According to r2SCAN meta-GGA, an O atom (neighbours Ga at 1.85 Å (which has 5 O), Zn at 1.99 Å (3 O), In at 2.10 Å (6 O); 2.76 Å from the defect) at an O vacancy holding one H (charge +1; as H on metal; the missing O was bonded to 2 In and 2 Zn; nearest metals Zn at 1.8 Å, Zn at 1.8 Å, In at 2.6 Å, In at 2.7 Å and Ga at 2.8 Å) in amorphous InGaZnO₄ cooled from the melt at 270 K/ps (remark: not checked against measurements; a learned potential made the glass; without the cell's charged background, about 0.2 eV higher per unit of positive charge; with the core hole its sign may differ) has an O 1s BE shift (initial state only) vs. mean O BE of the defect-free film of -0.16 eV and an O 1s binding energy shift without final-state effects, relative to the same atom in the absence of the defect of 0.35 eV.